Simulation summary

Au₄Pd₂Sr (I4/mmm) was studied in r2SCAN+SOC, where its density of states within about 0.2 eV of the Fermi level equals 0.338 states/eV per atom. Within HSE06 hybrid DFT, a (11-20)-oriented CGaTi₆ surface (R-3) (7.7 Å film) is found to have a density of states within about 0.2 eV of the Fermi level of 0.725 states/eV per atom. The (100) surface of TiIrAl2 (I-4m2) (11.7 Å film) was studied in HSE06 hybrid DFT, where its density of states within about 0.2 eV of the Fermi level equals 0.347 states/eV per atom. Within HSE12s, a (110)-oriented AgPd₂W surface (P4/mmm) (3.9 Å film) is found to have a density of states within about 0.2 eV of the Fermi level of 0.505 states/eV per atom. Within vdW-DF2, a (100)-oriented Mo₈NbW₂ surface (C2/m) (11.2 Å film) is found to have a density of states within about 0.2 eV of the Fermi level of 0.829 states/eV per atom. A (110) film of ZrNi2Ga (about 8 Å thick, with Ge for the outermost Ga) was studied in HSE06 hybrid DFT, where its density of states within about 0.2 eV of the Fermi level equals 0.456 states/eV per atom. a (10-10)-oriented Au₂GaMg₃Y₃ surface (P-62m) (13.1 Å film) was studied in r2SCAN meta-GGA, where its density of states within about 0.2 eV of the Fermi level equals 0.682 states/eV per atom. a (010)-oriented BiSe₅Y₆ surface (C2/m) (6.1 Å film) was studied in DFT-LDA, where its density of states within about 0.2 eV of the Fermi level equals 0.673 states/eV per atom.